First-principles data

monoclinic Ba2Bi2O2Se3(010) slab (C2/m), 8.3 Å thin film | PBE | electron affinity 2.67 eV
fcc Au(311) slab, 8.6 Å thin film | PET-OMat-S (machine-learned potential) | surface energy 0.80 J/m2 [lab value: Au (Fm-3m): mean surface energy = 1.41 J/m² (at melting point, in vacuum, zero creep)]